{"formula": "CsKGeCl₆", "sg": "F-43m", "xc": "PET-OMat-S (machine-learned potential)", "wavenumber of the lowest-lying optical phonon at the Brillouin zone centre (negative if imaginary) [cm^-1]": 27.11}
{"formula": "NaSe2F2", "sg": "C2/m", "xc": "r2SCAN", "wavenumber of the lowest-lying optical phonon at the Brillouin zone centre (negative if imaginary) [cm^-1]": -69.69}